| Compound | Space group | Method | Remark | Mixing energy relative to InSnBi and InSnSb in the F-43m structure [meV atom⁻¹] |
|---|---|---|---|---|
| In2Sn2BiSb | P-4m2 | HSE06 hybrid DFT | doubtful: the cell and its end members may not have kept one structure | -1.566 |